First-principles data

Within r2SCAN+rVV10, PrTbH2I4 [P-6m2] is found to have a Pr–H nearest-neighbor distance of 2.35 Å, a Tb–H nearest-neighbor distance of 2.35 Å, a Tb–I nearest-neighbor distance of 3.14 Å and a Pr–I nearest-neighbor distance of 3.22 Å. Within r²SCAN, La2AuGe [Fm-3m] is found to have a DOS at the Fermi level (SOC included) of 0.63 per eV per atom.